Calculations on Sr_Hf-V_O in monoclinic HfO2 (3-fold Hf-coordinated O site, mean distance 2.08 Å, total magnetic moment 1 μB for q = +1 and 0 μB for q = 0) with DD-r2SCAN (remark: one charge is never the lowest (negative U); such values missed their lab check) yield a vertical emission energy if radiative (electron capture at charge +1) of 4.23 eV. Calculations on Mg_Hf-V_O in HfZrO4 in Pc (O position, neighbour shell 2 Hf + 1 Zr averaging 2.11 Å, spin moment 0 μB at q = 0, 1 μB at q = -1) with HSE06 (remark: the host also self-traps holes; such energies were too low in their lab check) yield a vertical emission energy if radiative (hole capture at charge -1) of 3.28 eV and a vertical photoionization energy (hole release from charge 0) of 5.51 eV. With HISS, we obtain for Ir_Zr in m-ZrO2 (net magnetization 2 μB (q = +1), 1 μB (q = 0)) (remark: the spin is unsure; the host also self-traps holes; such values missed their lab check) a vertical emission energy if radiative (hole capture at charge 0) of 1.16 eV and a vertical photoionization energy (hole release from charge +1) of 3.03 eV. With HISS, we obtain for vanadium (V, which isn't a vacancy) on Al's site in rhombohedral LaAlO3 in R-3c (net spin 0 μB at charge +2 and 1 μB at charge +1) (remark: such values missed their lab check) a vertical emission energy if radiative (electron capture at charge +2) of 3.55 eV, a vertical photoionization energy (electron release from charge +1) of 5.60 eV, a vertical emission energy if radiative (hole capture at charge +1) of 0.56 eV and a vertical photoionization energy (hole release from charge +2) of 2.61 eV. With HSE06, we obtain for Ti_In-V_In in bixbyite In2O3 in Ia-3 (first In site 6-coordinate by O, mean 2.18 Å, second In site 6-coordinate by O, mean 2.19 Å, spin-only moments 2 μB (charge +2) and 1 μB (charge +1)) (remark: the same atoms are lower as another defect; such energies were too low in their lab check) a vertical emission energy if radiative (electron capture at charge +2) of 0.97 eV. Calculations on Sn_La in hexagonal La2O3 (spin state with total moment 0 μB for defect charge +1 and 1 μB for defect charge 0, metastable form of the defect at charge 0) with HSE06 (remark: one charge is never the lowest (negative U); the host also self-traps holes; such energies were too low in their lab check) yield a vertical emission energy if radiative (hole capture at charge 0) of 1.31 eV. Calculations on Be on Si's site next to Ti on Si's site in 4H-SiC in P63mc (on the hexagonal site of Si and the quasi-cubic site of Si, net spin 2 μB at charge 0 and 1 μB at charge -1) with r2SCAN (remark: the spin is unsure; such energies were too low in their lab check) yield a vertical emission energy if radiative (electron capture at charge 0) of 2.05 eV and a vertical photoionization energy (hole release from charge 0) of 0.56 eV. With r2SCAN, we obtain for Mo on Al's site in alpha-Al2O3 in R-3c (net spin 0 μB at charge +3 and 1 μB at charge +2) (remark: such energies were too low in their lab check) a vertical emission energy if radiative (electron capture at charge +3) of 5.15 eV and a vertical photoionization energy (hole release from charge +3) of 2.00 eV.